DFT results

| compound | symmetry | system | functional | result |
|---|---|---|---|---|
| VNb2CN2 | P-6m2 | Mo substituting for V, 1 in 4 | DFT (PBEsol) | substitution energy E_sub 0.57 eV |
| Si3As3N (0001) surface | No. 176 | 5.7 Å thick | DFT (PBEsol) | E_vac − E_VBM 5.36 eV |
| GaPSe4 | I-4 | (100) surface, 9.0 Å film | HSE06@PBE | E_vac − E_VBM 6.44 eV |
| Tm2CdS4 | Fd-3m | - | MACE-MPA-0 (machine-learned potential) | formation enthalpy -1.69 eV per atom |